Calculated properties

compound	system	method	remark	binding energy offset of the ruthenium 3d5/2 photoemission peak from the substrate's own peak [eV]
bare Ru(0001)	surface Ru atom (bonded to 9 Ru, and to 2 C and Ru of the adsorbate; 0.1 Å above the adsorbate-free surface's top heavy atom) beside intact adsorbed (benzene)(1,3-cyclohexadiene)ruthenium, coverage 0.99 per nm²	RPBE ΔSCF on r2SCAN+rVV10 geometries	its lab check passed, but had no case like this; partly dissociated, with a bond stretched by over 18%	-0.30